r2SCAN gives cubic RuZn₆ (Fm-3m, cubic) a density of states N(E) averaged over approximately E_F ± 0.2 eV of 0.382 states/eV per atom. LDA gives YPd5Te (P4/mmm) a density of states N(E) averaged over approximately E_F ± 0.2 eV of 0.384 states/eV per atom. PBEsol predicts that trigonal ZrV₃In₂C₂ (P3m1, trigonal) has a density of states N(E) averaged over approximately E_F ± 0.2 eV of 0.688 states/eV per atom, a shear modulus (VRH average) of 91.84 GPa, a VRH-averaged elastic modulus E of 228.1 GPa, a stiffness matrix element C11 of 256.7 GPa, a stiffness matrix element C12 of 67.41 GPa and a stiffness matrix element C13 of 104.1 GPa. AM05 predicts that NaAlSi (P-6m2) has a density of states N(E) averaged over approximately E_F ± 0.2 eV of 0.247 states/eV per atom and an average Fermi velocity of 5.333 10⁵ m/s. LDA+SOC predicts that tetragonal LuScZnIn (I4/mmm, tetragonal) has a density of states N(E) averaged over approximately E_F ± 0.2 eV of 0.746 states/eV per atom. r2SCAN+D3(BJ) gives trigonal NbTaS₃Te (P3m1, trigonal) a density of states N(E) averaged over approximately E_F ± 0.2 eV of 0.901 states/eV per atom, a shear modulus (VRH average) of 23.51 GPa, a VRH-averaged elastic modulus E of 61.18 GPa, a stiffness matrix element C11 of 168.7 GPa, a stiffness matrix element C12 of 54.91 GPa and a stiffness matrix element C13 of 10.07 GPa. r2SCAN gives orthorhombic Pt₄AgTiCu₄ (Pmmm, orthorhombic) (at 10 GPa) a density of states N(E) averaged over approximately E_F ± 0.2 eV of 0.465 states/eV per atom. HSEsol gives MgNi (P4/mmm) a density of states N(E) averaged over approximately E_F ± 0.2 eV of 0.209 states/eV per atom and an average Fermi velocity of 9.384 10⁵ m/s. r2SCAN predicts that tetragonal LaPdSi (I4₁md, tetragonal) (+0.75% uniaxial strain along [110]) has a density of states N(E) averaged over approximately E_F ± 0.2 eV of 0.574 states/eV per atom, an E(ε) − E(0) of 0.315 meV per atom and a longitudinal stress in uniaxial tension (+) or compression (−) of 0.637 GPa. WC predicts that cubic YZr₃N₄ (Pm-3m, cubic) has a density of states N(E) averaged over approximately E_F ± 0.2 eV of 0.282 states/eV per atom. r2SCAN+rVV10 gives Cu2Ga2S5 (P-3m1) (on the lattice of Mn2Ga2S5) (remark: doubtful) a density of states N(E) averaged over approximately E_F ± 0.2 eV of 0.492 states/eV per atom. OFR2 gives rhombohedral SbGeSi₆ (R3, rhombohedral) a density of states N(E) averaged over approximately E_F ± 0.2 eV of 0.317 states/eV per atom.